DFT results

When a dilute F solute in Zr₅NbC₅ in C2/m, No. 12 is calculated with PBEsol, the ΔH_sol(F on C site) is -4.19 eV, the ΔH_sol(F on C site) at saturation is 0.38 eV and the ΔV per F-for-C substitution is 3.7 Å³.